Simulation summary

Formula	Space group	Case	Theory	Bulk modulus [GPa]
Co<sub>3</sub>Si	P6<sub>3</sub>/mmc	ISPIN = 1	r2SCAN meta-GGA	276